DFT results

## AsTe2 [C2/m]
LDA results
mean atomic volume: 28.1 Å³/atom

## Zn2CdGe3As6 [C2]
PBEsol results
mean atomic volume: 23.2 Å³/atom

## Ag2AlGaS4 (silver aluminum gallium sulfide) [I-4]
WC results
mean atomic volume: 21.2 Å³/atom

## Sn7Ge6Pb2Si [Pm]
r2SCAN results
mean atomic volume: 30.1 Å³/atom